DFT results

When trigonal PdAgCoIn in P3m1 is calculated with PET-OMat-S (machine-learned potential), the C44 is 44.08 GPa, the Poisson's ratio (Voigt–Reuss–Hill average) is 0.372, the speed of sound (longitudinal, polycrystalline) is 3.821 km/s, the transverse wave speed cT in a polycrystalline solid is 1.725 km/s and the θD from the mean sound velocity is 226.5 K. We ran PET-OMat-S (machine-learned potential) on tetragonal Co4Fe2InGe in P4/nmm and found that its C44 is 99.93 GPa, its Poisson's ratio (Voigt–Reuss–Hill average) is 0.338, its speed of sound (longitudinal, polycrystalline) is 5.325 km/s, its transverse wave speed cT in a polycrystalline solid is 2.633 km/s and its θD from the mean sound velocity is 378.6 K.